Simulation summary

With transition-state theory on ωB97M(2)//PBE0-D3(BJ), we obtain for the gas-phase reaction ZrI4 + HF → ZrFI3 + HI (remark: not checked against measurements; the barrier from the reactants' complex may be much higher) a log10 of the pseudo-first-order rate coefficient (s⁻¹) at 200 °C under 100 Pa of the co-reactant of 1.7, a log10 of the pseudo-first-order rate coefficient (s⁻¹) at 300 °C under 100 Pa of the co-reactant of 2.1 and a log10 of the pseudo-first-order rate coefficient (s⁻¹) at 400 °C under 100 Pa of the co-reactant of 2.3.
With transition-state theory on r²SCAN-D4//PBE0-D3(BJ), we obtain for the gas-phase reaction Cr(iPr-amd)3 + H2O → Cr(OH)(iPr-amd)2 + HiPr-amd (iPr-amd: N,N'-diisopropylacetamidinato) (remark: not checked against measurements; the saddle lies below the separated products; the barrier from the reactants' complex may be much higher) a log10 of the pseudo-first-order rate coefficient (s⁻¹) at 200 °C under 100 Pa of the co-reactant of -4.7, a log10 of the pseudo-first-order rate coefficient (s⁻¹) at 300 °C under 100 Pa of the co-reactant of -3.6 and a log10 of the pseudo-first-order rate coefficient (s⁻¹) at 400 °C under 100 Pa of the co-reactant of -2.8.
Calculations on the gas-phase reaction Ir(MeCp)(CO)2 + NH3 → Ir(NH2)(CO)2 + MeCpH with transition-state theory on r²SCAN-D4//PBE0-D3(BJ) (remark: not checked against measurements; the saddle lies below the separated products; the barrier from the reactants' complex may be much higher) yield a log10 of the pseudo-first-order rate coefficient (s⁻¹) at 200 °C under 100 Pa of the co-reactant of -8.1, a log10 of the pseudo-first-order rate coefficient (s⁻¹) at 300 °C under 100 Pa of the co-reactant of -6.4 and a log10 of the pseudo-first-order rate coefficient (s⁻¹) at 400 °C under 100 Pa of the co-reactant of -5.1.
Calculations on the gas-phase reaction Si2H6 + HF → SiH3F + SiH4 with transition-state theory on ωB97M-V//PBE0-D3(BJ) (remark: not checked against measurements; the barrier from the reactants' complex may be much higher) yield a log10 of the pseudo-first-order rate coefficient (s⁻¹) at 200 °C under 100 Pa of the co-reactant of -12.3, a log10 of the pseudo-first-order rate coefficient (s⁻¹) at 300 °C under 100 Pa of the co-reactant of -9.5 and a log10 of the pseudo-first-order rate coefficient (s⁻¹) at 400 °C under 100 Pa of the co-reactant of -7.5.
With transition-state theory on ωB97M-V//PBE0-D3(BJ), we obtain for the gas-phase reaction VCl4 + HF → VFCl3 + HCl (remark: not checked against measurements; the barrier from the reactants' complex may be much higher) a log10 of the pseudo-first-order rate coefficient (s⁻¹) at 200 °C under 100 Pa of the co-reactant of -1.9, a log10 of the pseudo-first-order rate coefficient (s⁻¹) at 300 °C under 100 Pa of the co-reactant of -1.0 and a log10 of the pseudo-first-order rate coefficient (s⁻¹) at 400 °C under 100 Pa of the co-reactant of -0.4.
With transition-state theory on ωB97M(2)//PBE0-D3(BJ), we obtain for the gas-phase reaction TeBr2 + H2O → TeBr(OH) + HBr (remark: not checked against measurements; the barrier from the reactants' complex may be much higher) a log10 of the pseudo-first-order rate coefficient (s⁻¹) at 200 °C under 100 Pa of the co-reactant of -5.5, a log10 of the pseudo-first-order rate coefficient (s⁻¹) at 300 °C under 100 Pa of the co-reactant of -4.1 and a log10 of the pseudo-first-order rate coefficient (s⁻¹) at 400 °C under 100 Pa of the co-reactant of -3.1.
With transition-state theory on PBE0-D3(BJ), we obtain for the gas-phase reaction Hf(MeCp)2Me(OMe) + H2O → Hf(MeCp)2(OH)(OMe) + CH4 (remark: not checked against measurements; the barrier from the reactants' complex may be much higher) a log10 of the pseudo-first-order rate coefficient (s⁻¹) at 200 °C under 100 Pa of the co-reactant of -4.3, a log10 of the pseudo-first-order rate coefficient (s⁻¹) at 300 °C under 100 Pa of the co-reactant of -3.2 and a log10 of the pseudo-first-order rate coefficient (s⁻¹) at 400 °C under 100 Pa of the co-reactant of -2.4.
With transition-state theory on ωB97M-V//PBE0-D3(BJ), we obtain for the gas-phase reaction MoI4 + SiH4 → MoHI3 + SiH3I (remark: not checked against measurements; oxidative addition wasn't searched) a log10 of the pseudo-first-order rate coefficient (s⁻¹) at 200 °C under 100 Pa of the co-reactant of -6.6, a log10 of the pseudo-first-order rate coefficient (s⁻¹) at 300 °C under 100 Pa of the co-reactant of -4.9 and a log10 of the pseudo-first-order rate coefficient (s⁻¹) at 400 °C under 100 Pa of the co-reactant of -3.7.
Calculations on the gas-phase reaction ZrCp2Cl2 + HF → ZrCp2FCl + HCl with transition-state theory on ωB97M-V//PBE0-D3(BJ) (remark: not checked against measurements; the barrier from the reactants' complex may be much higher) yield a log10 of the pseudo-first-order rate coefficient (s⁻¹) at 200 °C under 100 Pa of the co-reactant of 0.8, a log10 of the pseudo-first-order rate coefficient (s⁻¹) at 300 °C under 100 Pa of the co-reactant of 1.1 and a log10 of the pseudo-first-order rate coefficient (s⁻¹) at 400 °C under 100 Pa of the co-reactant of 1.2.
With transition-state theory on ωB97M(2)//PBE0-D3(BJ), we obtain for the gas-phase reaction Ru(EtCp)(dmpd) + NH3 → Ru(EtCp)(NH2) + Hdmpd (dmpd: 2,4-dimethylpentadienyl) (remark: not checked against measurements; the saddle lies below the separated products; the barrier from the reactants' complex may be much higher) a log10 of the pseudo-first-order rate coefficient (s⁻¹) at 200 °C under 100 Pa of the co-reactant of -16.0, a log10 of the pseudo-first-order rate coefficient (s⁻¹) at 300 °C under 100 Pa of the co-reactant of -11.4 and a log10 of the pseudo-first-order rate coefficient (s⁻¹) at 400 °C under 100 Pa of the co-reactant of -8.1.
Calculations on the gas-phase reaction ZrCp2Me2 + HF → ZrCpMe2F + CpH with transition-state theory on ωB97M(2)//PBE0-D3(BJ) (remark: not checked against measurements; the barrier from the reactants' complex may be much higher) yield a log10 of the pseudo-first-order rate coefficient (s⁻¹) at 200 °C under 100 Pa of the co-reactant of -5.5, a log10 of the pseudo-first-order rate coefficient (s⁻¹) at 300 °C under 100 Pa of the co-reactant of -3.9 and a log10 of the pseudo-first-order rate coefficient (s⁻¹) at 400 °C under 100 Pa of the co-reactant of -2.9.
Calculations on the gas-phase reaction Ta(NMe2)5 + HF → TaF(NMe2)4 + HNMe2 with transition-state theory on PBE0-D3(BJ) (remark: not checked against measurements; the reactants first form a complex; the barrier from the reactants' complex may be much higher) yield a log10 of the pseudo-first-order rate coefficient (s⁻¹) at 300 °C under 100 Pa of the co-reactant of 6.4 and a log10 of the pseudo-first-order rate coefficient (s⁻¹) at 400 °C under 100 Pa of the co-reactant of 5.8.
Calculations on the gas-phase reaction Al(OMe)3 + NH3 → Al(NH2)(OMe)2 + MeOH with transition-state theory on ωB97M-V//PBE0-D3(BJ) (remark: not checked against measurements; the saddle lies below the separated products; the reactants first form a complex; the barrier from the reactants' complex may be much higher) yield a log10 of the pseudo-first-order rate coefficient (s⁻¹) at 200 °C under 100 Pa of the co-reactant of 3.8, a log10 of the pseudo-first-order rate coefficient (s⁻¹) at 300 °C under 100 Pa of the co-reactant of 4.6 and a log10 of the pseudo-first-order rate coefficient (s⁻¹) at 400 °C under 100 Pa of the co-reactant of 4.9.
With transition-state theory on r²SCAN-D4//PBE0-D3(BJ), we obtain for the gas-phase reaction V(NMe2)4 + HF → VF(NMe2)3 + HNMe2 (remark: not checked against measurements; the reactants first form a complex; the barrier from the reactants' complex may be much higher) a log10 of the pseudo-first-order rate coefficient (s⁻¹) at 300 °C under 100 Pa of the co-reactant of 6.5 and a log10 of the pseudo-first-order rate coefficient (s⁻¹) at 400 °C under 100 Pa of the co-reactant of 5.9.
Calculations on the gas-phase reaction AlH3(NEtMe2) + HF → AlH2F(NEtMe2) + H2 with transition-state theory on CCSD(T)//PBE0-D3(BJ) (remark: not checked against measurements; the reactants first form a complex; the barrier from the reactants' complex may be much higher) yield a log10 of the pseudo-first-order rate coefficient (s⁻¹) at 200 °C under 100 Pa of the co-reactant of 1.5, a log10 of the pseudo-first-order rate coefficient (s⁻¹) at 300 °C under 100 Pa of the co-reactant of 1.6 and a log10 of the pseudo-first-order rate coefficient (s⁻¹) at 400 °C under 100 Pa of the co-reactant of 1.7.
Calculations on the gas-phase reaction Zn(acac)2 + HF → ZnF(acac) + Hacac (acac: acetylacetonato) with transition-state theory on r²SCAN-D4//PBE0-D3(BJ) (remark: not checked against measurements; the saddle lies below the separated products; the barrier from the reactants' complex may be much higher) yield a log10 of the pseudo-first-order rate coefficient (s⁻¹) at 200 °C under 100 Pa of the co-reactant of 3.5, a log10 of the pseudo-first-order rate coefficient (s⁻¹) at 300 °C under 100 Pa of the co-reactant of 3.4 and a log10 of the pseudo-first-order rate coefficient (s⁻¹) at 400 °C under 100 Pa of the co-reactant of 3.4.
With transition-state theory on ωB97M(2)//PBE0-D3(BJ), we obtain for the gas-phase reaction B(OtBu)3 + HF → BF(OtBu)2 + tBuOH (remark: not checked against measurements; the barrier from the reactants' complex may be much higher) a log10 of the pseudo-first-order rate coefficient (s⁻¹) at 200 °C under 100 Pa of the co-reactant of -5.1, a log10 of the pseudo-first-order rate coefficient (s⁻¹) at 300 °C under 100 Pa of the co-reactant of -3.7 and a log10 of the pseudo-first-order rate coefficient (s⁻¹) at 400 °C under 100 Pa of the co-reactant of -2.7.
Calculations on the gas-phase reaction Ga(iPr-amd) + H2O → Ga(OH) + HiPr-amd (iPr-amd: N,N'-diisopropylacetamidinato) with transition-state theory on CCSD(T)//PBE0-D3(BJ) (remark: not checked against measurements; the saddle lies below the separated products; the reactants first form a complex; the barrier from the reactants' complex may be much higher) yield a log10 of the pseudo-first-order rate coefficient (s⁻¹) at 200 °C under 100 Pa of the co-reactant of 2.4, a log10 of the pseudo-first-order rate coefficient (s⁻¹) at 300 °C under 100 Pa of the co-reactant of 2.2 and a log10 of the pseudo-first-order rate coefficient (s⁻¹) at 400 °C under 100 Pa of the co-reactant of 2.1.
Calculations on the gas-phase reaction CoCp(cod) + H2 → CoH(cod) + CpH (cod: 1,5-cyclooctadiene) with transition-state theory on ωB97M(2)//PBE0-D3(BJ) (remark: not checked against measurements; the saddle lies below the separated products; far from the other functionals; a ground state's spin is unsure; the products need a change of spin; oxidative addition wasn't searched) yield a log10 of the pseudo-first-order rate coefficient (s⁻¹) at 200 °C under 100 Pa of the co-reactant of -32.4, a log10 of the pseudo-first-order rate coefficient (s⁻¹) at 300 °C under 100 Pa of the co-reactant of -25.1 and a log10 of the pseudo-first-order rate coefficient (s⁻¹) at 400 °C under 100 Pa of the co-reactant of -20.7.
Calculations on the gas-phase reaction SiH2(NEt2)2 + HF → SiH2F(NEt2) + HNEt2 with transition-state theory on CCSD(T)//PBE0-D3(BJ) (remark: not checked against measurements; the barrier from the reactants' complex may be much higher) yield a log10 of the pseudo-first-order rate coefficient (s⁻¹) at 200 °C under 100 Pa of the co-reactant of 0.2, a log10 of the pseudo-first-order rate coefficient (s⁻¹) at 300 °C under 100 Pa of the co-reactant of 0.5 and a log10 of the pseudo-first-order rate coefficient (s⁻¹) at 400 °C under 100 Pa of the co-reactant of 0.8.
Calculations on the gas-phase reaction Sc(OiPr)3 + NH3 → Sc(NH2)(OiPr)2 + iPrOH with transition-state theory on ωB97M-V//PBE0-D3(BJ) (remark: not checked against measurements; the saddle lies below the separated products; the reactants first form a complex; the barrier from the reactants' complex may be much higher) yield a log10 of the pseudo-first-order rate coefficient (s⁻¹) at 200 °C under 100 Pa of the co-reactant of 0.2, a log10 of the pseudo-first-order rate coefficient (s⁻¹) at 300 °C under 100 Pa of the co-reactant of 1.7 and a log10 of the pseudo-first-order rate coefficient (s⁻¹) at 400 °C under 100 Pa of the co-reactant of 2.7.
With transition-state theory on ωB97M-V//PBE0-D3(BJ), we obtain for the gas-phase reaction RuF3 + H2 → RuHF2 + HF (remark: not checked against measurements; oxidative addition wasn't searched) a log10 of the pseudo-first-order rate coefficient (s⁻¹) at 200 °C under 100 Pa of the co-reactant of -1.0, a log10 of the pseudo-first-order rate coefficient (s⁻¹) at 300 °C under 100 Pa of the co-reactant of -0.1 and a log10 of the pseudo-first-order rate coefficient (s⁻¹) at 400 °C under 100 Pa of the co-reactant of 0.5.
Calculations on the gas-phase reaction SiH2(NEt2)2 + H2O → SiH2(NEt2)(OH) + HNEt2 with transition-state theory on CCSD(T)//PBE0-D3(BJ) (remark: not checked against measurements; the barrier from the reactants' complex may be much higher) yield a log10 of the pseudo-first-order rate coefficient (s⁻¹) at 200 °C under 100 Pa of the co-reactant of -6.1, a log10 of the pseudo-first-order rate coefficient (s⁻¹) at 300 °C under 100 Pa of the co-reactant of -4.8 and a log10 of the pseudo-first-order rate coefficient (s⁻¹) at 400 °C under 100 Pa of the co-reactant of -3.8.
With transition-state theory on r²SCAN-D4//PBE0-D3(BJ), we obtain for the gas-phase reaction Co(MeCp)(cod) + H2 → CoH(cod) + MeCpH (cod: 1,5-cyclooctadiene) (remark: not checked against measurements; the saddle lies below the separated products; a ground state's spin is unsure; the products need a change of spin; oxidative addition wasn't searched) a log10 of the pseudo-first-order rate coefficient (s⁻¹) at 200 °C under 100 Pa of the co-reactant of -18.5, a log10 of the pseudo-first-order rate coefficient (s⁻¹) at 300 °C under 100 Pa of the co-reactant of -14.4 and a log10 of the pseudo-first-order rate coefficient (s⁻¹) at 400 °C under 100 Pa of the co-reactant of -11.6.
With transition-state theory on PBE0-D3(BJ), we obtain for the gas-phase reaction Ti(OMe)4 + H2 → TiH(OMe)3 + MeOH (remark: not checked against measurements; the saddle lies below the separated products) a log10 of the pseudo-first-order rate coefficient (s⁻¹) at 200 °C under 100 Pa of the co-reactant of -10.8, a log10 of the pseudo-first-order rate coefficient (s⁻¹) at 300 °C under 100 Pa of the co-reactant of -8.2 and a log10 of the pseudo-first-order rate coefficient (s⁻¹) at 400 °C under 100 Pa of the co-reactant of -6.4.
Calculations on the gas-phase reaction Rh(iPr-amd)(chd) + NH3 → Rh(NH2)(chd) + HiPr-amd (chd: 1,3-cyclohexadiene, iPr-amd: N,N'-diisopropylacetamidinato) with transition-state theory on ωB97M(2)//PBE0-D3(BJ) (remark: not checked against measurements; the saddle lies below the separated products; the barrier from the reactants' complex may be much higher) yield a log10 of the pseudo-first-order rate coefficient (s⁻¹) at 200 °C under 100 Pa of the co-reactant of -4.2, a log10 of the pseudo-first-order rate coefficient (s⁻¹) at 300 °C under 100 Pa of the co-reactant of -1.8 and a log10 of the pseudo-first-order rate coefficient (s⁻¹) at 400 °C under 100 Pa of the co-reactant of -0.1.
With transition-state theory on PBE0-D3(BJ), we obtain for the gas-phase reaction HfCp2Me2 + H2O → HfCpMe2(OH) + CpH (remark: not checked against measurements; the barrier from the reactants' complex may be much higher) a log10 of the pseudo-first-order rate coefficient (s⁻¹) at 200 °C under 100 Pa of the co-reactant of -6.5, a log10 of the pseudo-first-order rate coefficient (s⁻¹) at 300 °C under 100 Pa of the co-reactant of -4.9 and a log10 of the pseudo-first-order rate coefficient (s⁻¹) at 400 °C under 100 Pa of the co-reactant of -3.7.
Calculations on the gas-phase reaction ZrCp2Me2 + NH3 → ZrCp2Me(NH2) + CH4 with transition-state theory on ωB97M(2)//PBE0-D3(BJ) (remark: not checked against measurements; the barrier from the reactants' complex may be much higher) yield a log10 of the pseudo-first-order rate coefficient (s⁻¹) at 200 °C under 100 Pa of the co-reactant of -6.3, a log10 of the pseudo-first-order rate coefficient (s⁻¹) at 300 °C under 100 Pa of the co-reactant of -4.9 and a log10 of the pseudo-first-order rate coefficient (s⁻¹) at 400 °C under 100 Pa of the co-reactant of -3.9.
With transition-state theory on CCSD(T)//PBE0-D3(BJ), we obtain for the gas-phase reaction Sn(NMe2)4 + H2S → Sn(NMe2)3(SH) + HNMe2 (remark: not checked against measurements; the reactants first form a complex; the barrier from the reactants' complex may be much higher) a log10 of the pseudo-first-order rate coefficient (s⁻¹) at 200 °C under 100 Pa of the co-reactant of 3.3, a log10 of the pseudo-first-order rate coefficient (s⁻¹) at 300 °C under 100 Pa of the co-reactant of 3.3 and a log10 of the pseudo-first-order rate coefficient (s⁻¹) at 400 °C under 100 Pa of the co-reactant of 3.3.
With transition-state theory on PBE0-D3(BJ), we obtain for the gas-phase reaction TiF4 + H2 → TiHF3 + HF (remark: not checked against measurements; the saddle lies below the separated products) a log10 of the pseudo-first-order rate coefficient (s⁻¹) at 200 °C under 100 Pa of the co-reactant of -14.1, a log10 of the pseudo-first-order rate coefficient (s⁻¹) at 300 °C under 100 Pa of the co-reactant of -10.8 and a log10 of the pseudo-first-order rate coefficient (s⁻¹) at 400 °C under 100 Pa of the co-reactant of -8.5.
With transition-state theory on r²SCAN-D4//PBE0-D3(BJ), we obtain for the gas-phase reaction BEt3 + H2O → BEt2(OH) + C2H6 (remark: not checked against measurements; the barrier from the reactants' complex may be much higher) a log10 of the pseudo-first-order rate coefficient (s⁻¹) at 200 °C under 100 Pa of the co-reactant of -6.1, a log10 of the pseudo-first-order rate coefficient (s⁻¹) at 300 °C under 100 Pa of the co-reactant of -4.6 and a log10 of the pseudo-first-order rate coefficient (s⁻¹) at 400 °C under 100 Pa of the co-reactant of -3.6.
Calculations on the gas-phase reaction MoCp(allyl)(CO)2 + NH3 → Mo(allyl)(NH2)(CO)2 + CpH with transition-state theory on PBE0-D3(BJ) (remark: not checked against measurements; the saddle lies below the separated products; the barrier from the reactants' complex may be much higher) yield a log10 of the pseudo-first-order rate coefficient (s⁻¹) at 200 °C under 100 Pa of the co-reactant of -19.2, a log10 of the pseudo-first-order rate coefficient (s⁻¹) at 300 °C under 100 Pa of the co-reactant of -15.4 and a log10 of the pseudo-first-order rate coefficient (s⁻¹) at 400 °C under 100 Pa of the co-reactant of -12.7.